[DFT (r2SCAN)] orthorhombic HfTiSnO6 [Pna21, orthorhombic]: electronic permittivity = 4.94, lowest optical vibration at Γ = 71 cm⁻¹, highest vibration at Γ, with the longitudinal shift = 803 cm⁻¹
[DFT (r2SCAN)] orthorhombic Sc3O4F [Cmcm, orthorhombic]: electronic permittivity = 3.55, lowest optical vibration at Γ = 107 cm⁻¹, highest vibration at Γ, with the longitudinal shift = 813 cm⁻¹
[DFT (r2SCAN)] perovskite lanthanum hafnium oxynitride: electronic permittivity = 6.02, lowest optical vibration = 71 cm⁻¹, highest vibration at Γ, with the longitudinal shift = 788 cm⁻¹
[DFT (r2SCAN)] hexagonal WMoS4 [P-6m2, hexagonal]: electronic permittivity = 11.19
[r²SCANh] cubic silicon carbide [Pa-3, cubic]: electronic permittivity = 8.90, lowest optical vibration at Γ = 270 cm⁻¹, highest vibration at Γ, with the longitudinal shift = 928 cm⁻¹ [experiment: SiC (α): electronic permittivity = 6.7 (from n squared)]
[DFT (r2SCAN)] monoclinic Na3Sm5Rh5Ta3O24 [P21/m, monoclinic]: electronic permittivity = 6.94, lowest optical vibration = 42 cm⁻¹, highest vibration at Γ, with the longitudinal shift = 926 cm⁻¹, largest principal Born charge of Ta = 11.41 e, largest principal refractive index = 2.65
[DFT (r2SCAN)] orthorhombic CaYB3O7 [Cmm2, orthorhombic]: electronic permittivity = 3.29, lowest optical vibration at Γ = 135 cm⁻¹, highest vibration at Γ, with the longitudinal shift = 1339 cm⁻¹
[r²SCAN0] orthorhombic Rb2HfO3 [Pnma, orthorhombic]: electronic permittivity = 2.47, lowest optical vibration at Γ = 14 cm⁻¹, highest vibration at Γ, with the longitudinal shift = 822 cm⁻¹
[r²SCANh] wolframite-type MgWO4 [P2/c]: electronic permittivity = 3.95, lowest optical vibration at Γ = 99 cm⁻¹, highest vibration at Γ, with the longitudinal shift = 942 cm⁻¹
[r²SCANh] LaCdGaTiO6 [Pc]: electronic permittivity = 4.91, lowest optical vibration at Γ = 83 cm⁻¹, highest vibration at Γ, with the longitudinal shift = 773 cm⁻¹
[PBE0] rhombohedral lutetium borate [R-3c, rhombohedral]: electronic permittivity = 2.87, lowest optical vibration at Γ = 34 cm⁻¹, highest vibration at Γ, with the longitudinal shift = 1417 cm⁻¹
[r²SCANh] cubic PbZrO3 [Pm-3m]: electronic permittivity = 5.82, lowest optical vibration at Γ = -136 cm⁻¹, highest vibration at Γ, with the longitudinal shift = 702 cm⁻¹ [experiment: PbZrO3 (Pbam): electronic permittivity = 4.8]
[DFT (r2SCAN)] BaNb2O6 [Cm]: electronic permittivity = 5.02, lowest optical vibration at Γ = 64 cm⁻¹, highest vibration at Γ, with the longitudinal shift = 993 cm⁻¹, mean frequency of the polar vibrations = 85 cm⁻¹
[DFT (r2SCAN)] trigonal Ca2TeF2 [P-3m1, trigonal]: electronic permittivity = 3.86, lowest optical vibration at Γ = 123 cm⁻¹, highest vibration at Γ, with the longitudinal shift = 443 cm⁻¹, lowest polar vibration = 123 cm⁻¹, static birefringence = 0.8
[DFT (r2SCAN)] orthorhombic K2NaPO4 [Pnma, orthorhombic]: electronic permittivity = 2.32, lowest optical vibration at Γ = 36 cm⁻¹, highest vibration at Γ, with the longitudinal shift = 1092 cm⁻¹, mean frequency of the polar vibrations = 133 cm⁻¹
[DFT (r2SCAN)] hexagonal aluminum nitride [P63mc, hexagonal]: electronic permittivity = 3.65, lowest optical vibration at Γ = -65 cm⁻¹, highest vibration at Γ, with the longitudinal shift = 925 cm⁻¹ [experiment: AlN (zinc blende, F-43m): electronic permittivity = 4.2]
[DFT (r2SCAN)] orthorhombic yttrium titanium tantalate [Pna21, orthorhombic]: electronic permittivity = 5.13, lowest optical vibration at Γ = 64 cm⁻¹, highest vibration at Γ, with the longitudinal shift = 857 cm⁻¹
[hybrid DFT (HSE06)] rhombohedral lead titanate [R3m, rhombohedral]: electronic permittivity = 6.04, lowest optical vibration at Γ = 56 cm⁻¹, highest vibration at Γ, with the longitudinal shift = 724 cm⁻¹ [experiment: PbTiO3 (P4mm): electronic permittivity = 6.25]
[r²SCANh] Ga2Se5 [C2]: electronic permittivity = 6.31, lowest optical vibration at Γ = 56 cm⁻¹, highest vibration at Γ, with the longitudinal shift = 310 cm⁻¹
[r²SCANh] cubic SrTiO3 [Pm-3m]: electronic permittivity = 5.23, lowest optical vibration at Γ = -85 cm⁻¹, highest vibration at Γ, with the longitudinal shift = 788 cm⁻¹ [experiment: electronic permittivity = 6.2 (square of refractive index)]
[r²SCANh] rhombohedral ZnTiMoO6 [R3, rhombohedral]: electronic permittivity = 4.67, lowest optical vibration at Γ = 144 cm⁻¹, highest vibration at Γ, with the longitudinal shift = 863 cm⁻¹
[HSEsol] TiV2O6 [Amm2]: electronic permittivity = 6.80, lowest optical vibration at Γ = 68 cm⁻¹, highest vibration at Γ, with the longitudinal shift = 907 cm⁻¹, mean frequency of the polar vibrations = 108 cm⁻¹, largest principal refractive index = 2.66
[DFT (r2SCAN)] MgSn6Ge7Te14 [R3]: electronic permittivity = 39.29
[PBE0] triclinic Ba4Ca2Si6O12(CN2)3N2 [P-1, triclinic]: electronic permittivity = 2.91, lowest optical vibration at Γ = 48 cm⁻¹, highest vibration at Γ, with the longitudinal shift = 2168 cm⁻¹